beta-TaNO ((001) plane strained biaxially by +1%) was studied in PET-MAD-S 1.6 (machine-learned potential), where its energy relative to the unstrained cell equals 3.543 meV/atom and its mean in-plane stress, positive in tension equals 5.308 GPa.

BaCa2P2 (space group #164) (under uniaxial strain of +1.5% in the [11-20] direction) was studied in MACE-MPA-0 (machine-learned potential), where its energy relative to the unstrained cell equals 1.065 meV/atom and its uniaxial stress, positive in tension equals 0.745 GPa.

MgZnCd2Te4 (space group #8) ((010) plane strained biaxially by +1.5%) was studied in LDA, where its energy relative to the unstrained cell equals 3.368 meV/atom and its mean in-plane stress, positive in tension equals 1.147 GPa.

Within mBEEF, SrCa4CdSe6 (space group #12) ((010) plane strained biaxially by -2.4%) is found to have an energy relative to the unstrained cell of 10.70 meV/atom and a mean in-plane stress, positive in tension of -2.714 GPa.

Cu2CdGeSeTe3 (space group Cm) (+0.75% biaxial strain in the (001) plane) was studied in r2SCAN, where its energy relative to the unstrained cell equals 0.597 meV/atom and its mean in-plane stress, positive in tension equals 0.463 GPa.

Within GFN1-xTB (tight binding), SnGe3 (space group #115) (shear strain of +2.25% between the [110] and [001] directions) is found to have an energy relative to the unstrained cell of 1.374 meV/atom and a shear stress of 0.723 GPa.

Within r2SCAN, Sc4Se3STe2 (space group #5) ((010) plane strained biaxially by +2%) is found to have an energy relative to the unstrained cell of 7.974 meV/atom and a mean in-plane stress, positive in tension of 2.340 GPa.

Within MACE-MPA-0 (machine-learned potential), CaFe2Al3 (space group P4/mmm) (+3.38% shear strain between [110] and [001]) is found to have an energy relative to the unstrained cell of 4.067 meV/atom and a shear stress of 2.456 GPa.